Calculated properties

With LAK on r²SCAN geometries, we obtain for an O atom (bonded to 2 In and 2 Zn at 1.94 to 2.31 Å) in amorphous In-Zn-O with In:Zn = 1:1 (sample 6, generated by quenching, no defect introduced) (remark: such values missed their lab check; a learned potential made the glass) a ¹⁷O quadrupolar coupling constant C_Q of 3.10 MHz. With r²SCAN+rVV10//rev-vdW-DF2, we obtain for the reaction CHCHCH* → C2H2* + CH* on Al-terminated NiAl(100) (remark: the same calculation in rev-vdW-DF2 missed its lab check; a much lower path may exist) a barrier height from the adsorbed reactant to the transition state of 2.23 eV. With r2SCAN, we obtain for vacancy-mediated Na diffusion in Ta2AlC (space group P6_3/mmc) (Al-site substitutional–vacancy pair, vacancy also on the Al site) (remark: not checked against measurements; activation energies built on it missed their lab check) a migration energy in the (001) plane of 0.88 eV and a highest saddle-point energy for solute jumps, relative to the most stable solute–vacancy pair of 0.76 eV. Calculations on Re on Ga's site in InGaZnO4 (space group P2/m) (Ga and Zn ordered in rows, charge +2, spin 1, about Cs symmetry, nucleus: Zn with 4 O at 1.93 to 2.07 Å, 3.29 Å from the atom with the most spin, mean of 2 alike) with PBEsol on HSE06 geometries yield a ⁶⁷Zn quadrupolar coupling constant C_Q of 14.4 MHz and a local spin population from Voronoi analysis of 0.008 electrons. Calculations on the B–vacancy complex (B(Al)–V(N)) in wurtzite aluminum nitride (space group P6_3mc) (Cs-symmetric defect, net charge +2) with r2SCAN yield a mean B–N distance (defect B to 3 N neighbours) of 1.531 Å and a total spin moment m_spin of 1 Bohr magnetons. With optB86b-vdW, we obtain for a parallel bilayer of MgCl2 on HfS2 in AbC AbC stacking (sites lettered from the bottom, anions in capitals, strained to a common lattice) (remark: not checked against measurements) a calculated electronic band gap of 1.19 eV. With HSE06, we obtain for Ni on Mg's site in MgO (space group Fm-3m) (charge -1, spin 1/2, about D2h symmetry, nucleus: O with 5 Mg at 1.99 to 2.09 Å and 1 Ni at 2.23 Å, 2.23 Å from the atom with the most spin, mean of 2 alike) an a_iso(¹⁷O) of -10.0 MHz, a ¹⁷O dipolar hyperfine coupling T (A∥ = a_iso + 2T) of -2.55 MHz, a C_Q(¹⁷O) of -0.24 MHz, a η of 0.29, a local spin population from Voronoi analysis of 0.007 electrons and a spin-up minus spin-down s occupation in the atom's PAW sphere of 0.001 electrons. With binary-encounter-Bethe (BEB) theory on Hartree-Fock orbitals with an ωB97M-V threshold, we obtain for gaseous CClI3 (name: chlorotriiodomethane) (remark: this method missed its lab check) a peak total electron-impact ionisation cross-section of 19.8 Å². With DD-r²SCAN, we obtain for a N dopant on an O site (N(O)) in m-zirconium dioxide (oxygen site having 3 zirconium neighbours, mean distance 2.09 Å, excess of spin-up over spin-down worth 1 μB at charge +4 and 0 μB at charge +3, charge +4 relaxed to a metastable form) (remark: it has rearranged away from the named sites; one charge is never the lowest (negative U); the spin is unsure; such values missed their lab check) a Franck–Condon shift d_FC in charge state +4, from the geometry of charge state +3 of 1.38 eV, a S_HR in charge state +4, from the geometry of charge state +3 of 27, a ħΩ (charge +4, +4/+3 configuration coordinate) of 46 meV, a Franck–Condon shift d_FC in charge state +3, from the geometry of charge state +4 of 1.35 eV, a S_HR in charge state +3, from the geometry of charge state +4 of 28 and a ħΩ (charge +3, +4/+3 configuration coordinate) of 43 meV. With r²SCAN+rVV10, we obtain for one Au atom adsorbed on the Ir(111) slab with an applied equibiaxial tensile strain of 1.5% a nearest Ir neighbor distance at the minimum-energy binding site of 2.68 Å, an adsorption height at the most stable site, measured from the clean surface's topmost atom of 2.13 Å, a Bader charge at the most stable site of -0.08 e and a Hirshfeld spin moment (absolute value) of the adsorbed atom at its global-minimum adsorption site of 0.00 Bohr magnetons. Calculations on a Zn atom (bonded to 5 O at 1.91 to 2.37 Å) in a-In–Ga–Zn–O with cation ratio In:Ga:Zn = 4:1:1 (sample 5, generated by quenching, no defect introduced) with LAK on r²SCAN geometries (remark: such values missed their lab check; a learned potential made the glass) yield a ⁶⁷Zn quadrupole coupling C_Q (eQV_zz/h) of -22.2 MHz. With B3LYP-D4/C-PCM, we obtain for Sc-N bond breaking by F⁻(aq) in ScN modeled as a Sc(OH)F(H2O)-NHSc(OH)2(H2O) cluster (3 extra explicit H2O, [etchant] = 1 M, incoming ligand coordinates to the metal first) (remark: this method missed its lab check; the metal has fewer neighbors than in many solids, so may react far more easily than its film; the metal may hold too few waters; ωB97M-V's barriers on metals are below measured ones; forms with a further bridge, which can be much lower, were left out) a G(top) − G(bottom) at 25 °C for the two points that set the ωB97M-V barrier of 54.5 kJ/mol. With HSE06, we obtain for a Mn dopant on a Hf site (Mn(Hf)) in hafnon (hafnium silicate) (charge +1, spin 2, about Cs symmetry, nucleus: O with 1 Si at 1.64 Å, 1 Mn at 1.89 Å and 1 Hf at 2.19 Å, 1.89 Å from the atom with the most spin, mean of 2 alike) (remark: the ground state is unsure) a smallest-magnitude principal value of the ¹⁷O hyperfine tensor of -1.25 MHz, a ¹⁷O HFC principal value A_ii (second largest in magnitude) of -4.41 MHz, a ¹⁷O A-tensor eigenvalue of largest magnitude of 9.85 MHz and a core-polarization contribution to the ¹⁷O isotropic hyperfine coupling constant of -2.62 MHz. With r2SCAN, we obtain for O interstitial near the amorphous HfO2/amorphous Al2O3 interface (inside the amorphous Al2O3 film, 1.7 Å off interface 1, +2 state bonded to 2 aluminum and 1 hafnium, -2 state bonded to 3 aluminum) (remark: one site in one model; the defect moves or rebonds away from this site; its depth differs with its charge; the same calculation in HSE06 missed its lab check) an effective electron correlation energy, U_eff, of the defect in charge state +1 of 0.31 eV and an effective electron correlation energy, U_eff, of the defect in charge state 0 of 0.94 eV. With HSE06, we obtain for the Al–Al complex (Al(Hf)–Al(Zr)) in HZO (space group Pc) (polar orthorhombic phase, Hf and Zr in alternate (001) planes, charge -1, spin 1/2, about C1 symmetry, nucleus: O with 1 Al at 1.99 Å, 1 Zr at 2.40 Å and 1 Hf at 2.42 Å, with the most spin) (remark: this charge is never the stable one) a spin-up minus spin-down p occupation in the atom's PAW sphere of 0.675 electrons. Calculations on the ligand transfer O* + TaF5 → O-TaF4* + F*, which hands F to a top In atom (originally bonded to 5 O) on clean In2O3(111), bixbyite (D5_3) structure (1.78 nm² surface cell) with r²SCAN+rVV10 yield a net Bader charge on the reacting In atom at the saddle point of 1.95 e, a net Bader charge on the reacting O atom at the saddle point of -1.25 e, a net Bader charge on the reacting Ta atom at the saddle point of 3.14 e and a net Bader charge on the reacting F atom at the saddle point of -0.79 e. With HSE06, we obtain for a Si dangling bond (three O back bonds) near the SiO2/Si(001) interface (model 4) (3.8 Å into the amorphous SiO2 from interface 1, total charge +1, reaction: Si-H + H on an anion → bare Si + H2) (remark: one path at one site in one model; the bonds that change differ from those named; this method missed its lab check) an activation energy for the reverse reaction, E_a,r of 0.81 eV. With rev-vdW-DF2, we obtain for AlI3 on Al-terminated Al3Ti(110) with a preadsorbed CH3CH(CH3)O density of 3.6 × 10¹⁴ cm⁻² (surface cell area 1.4 nm²) (remark: this method missed its lab check on clean surfaces; the layer rearranges into a higher form than its reference, and a lower one may exist; an adsorbed state may be short-lived; it may split as it lands) a ΔE_ads (negative for stable adsorption) of -0.99 eV and an adsorption energy difference from the bare surface (positive if weaker) of 1.44 eV. Calculations on a Ga atom (bonded to 4 O; 3.33 Å from the defect) at an O vacancy (charge 0; the missing O was bonded to 1 In and 2 Ga; nearest metals Ga at 1.4 Å, In at 2.0 Å, Ga at 2.7 Å, Ga at 2.9 Å and Ga at 3.3 Å) in amorphous In-Ga-O with In:Ga = 1:5 with r2SCAN (remark: such values missed their lab check; a learned potential made the glass) yield a quadrupole interaction constant C_Q of the ⁷¹Ga nucleus of -19.6 MHz and a quadrupole asymmetry parameter η of 0.65. Calculations on the Fe–Ge complex (Fe(Ga)–Ge(Ga)) in monoclinic gallium(III) oxide (lowest formation energy configuration for each q) with DD-r²SCAN (remark: not checked against measurements) yield a relaxation volume in charge state 0 of 3.9 Å^3. Calculations on an anatase cell of 16 TiO2 units with 1 of its oxygen atoms replaced by sulfur (stress-free, space group Pm, the ideal anatase cell's axes a ≤ b, single domain at 0 K and fixed strain) with LDA (remark: the same calculation in r2SCAN+rVV10 missed its lab check; functionals give different space groups; the cell is polar, so this may be a frozen ferroelectric's response) yield a lowest principal static k-value of 27.6, an intermediate principal static dielectric constant of 45.0 and a maximum principal static relative permittivity of 83.4. With RPBE ΔSCF on r²SCAN+rVV10 geometries, we obtain for a surface Ta atom (bonded to 5 N, and to Cl and Ti of the adsorbate; 0.5 Å below the adsorbate-free surface's top heavy atom; one of 2 alike) beside intact adsorbed TiCl4 on uncovered, distorted (100) face of TaN in its cubic phase (adsorbate coverage of 0.65 per nm²) (remark: its lab check passed, but had no case like this; the thin slab distorts; the surface is metastable, as it has a lower form; the slab is probably too thin, so it may be 0.4 eV off; its calibration, in a metal, may not carry over) a Ta 4f7/2 core-level binding energy relative to E_F (calibrated against one experimental peak) of 23.76 eV. Calculations on an O atom (bonded to 2 In and 1 Zn; to 4 In without the defect; 3.01 Å from the defect) at interstitial H (charge -1; as H on metal; nearest metals In at 1.8 Å, In at 1.9 Å, In at 3.0 Å, In at 3.4 Å and Zn at 3.7 Å) in amorphous In-Zn-O with In:Zn = 2:1 with LAK on r²SCAN geometries (remark: such values missed their lab check; a learned potential made the glass; usually not the lowest form at this charge; includes a lasting rearrangement of the glass) yield a ¹⁷O quadrupolar coupling constant C_Q of 3.23 MHz. Calculations on the etch step (*Ge)(*GeH)2GeH + N2O(g) → (*GeH)2GeH-O-*Ge + N2(g) (N2O inserting O into the Ge-Ge back bond) on Ge(110), with one H on each top Ge atom (1.36 nm² cell) with r²SCAN+rVV10 yield a shorter of the two new Ge-O bond lengths in the product of 1.78 Å and a new Ge–O bond length in the final state, longer of the two of 1.80 Å.